Ti5C2N3 (C2/m) | GGA-PBEsol | lattice constant a 9.484 angstrom | lattice parameter b 4.233 angstrom | cell parameter along the c axis 6.703 angstrom | crystallographic density Dx 5.326 g cm⁻³ | mean nearest-neighbour (NN) spacing 2.105 angstrom | β (conventional cell) 135.0 deg
LaPdCu4 (R3m) | GGA-PBEsol | lattice constant a 4.966 angstrom | cell parameter along the c axis 13.11 angstrom
SnSi2Ge3 (P3m1) | GGA-PBEsol | lattice constant a 4.054 angstrom | cell parameter along the c axis 9.983 angstrom | crystallographic density Dx 4.591 g cm⁻³ | mean nearest-neighbour (NN) spacing 2.452 angstrom | shortest distance between non-H atoms 2.391 angstrom
ordered W0.5Mo0.5S0.25Se1.75 (Cm), P dopant on a Se site (P(Se)) (site 7 of 7), substituted fraction x = 1/14 | PBE+D3(BJ) | lattice constant a 25.55 angstrom | lattice parameter b 3.265 angstrom | cell parameter along the c axis 5.651 angstrom | average of the 3 shortest interatomic distances from the doping site 2.400 angstrom | relative variation of the volume per atom -1.574 %
ordered WSe1.5Te0.5 (P3m1), Nb dopant on a W site (Nb(W)) (next to 6 Se), substituted fraction x = 1/8 | rev-vdW-DF2 | lattice constant a 3.385 angstrom | cell parameter along the c axis 13.20 angstrom | average of the 6 shortest interatomic distances from the doping site 2.588 angstrom | relative variation of the volume per atom 0.379 %
Bi2Se (I4_1/amd) | GGA-PBEsol | lattice constant a 8.169 angstrom | cell parameter along the c axis 5.624 angstrom
TlAlPSb (P3m1) | r2SCAN meta-GGA | lattice constant a 4.232 angstrom | cell parameter along the c axis 7.203 angstrom | crystallographic density Dx 5.709 g cm⁻³ | mean nearest-neighbour (NN) spacing 2.579 angstrom | average distance from Sb to its 4 nearest neighbors 2.748 angstrom
TaOs2Al (Fm-3m), Zn dopant on an Al site (Zn(Al)), substituted fraction x = 1/8 | GGA-PBEsol | lattice constant a 6.172 angstrom | average of the 8 shortest interatomic distances from the doping site 2.693 angstrom | relative variation of the volume per atom 0.017 %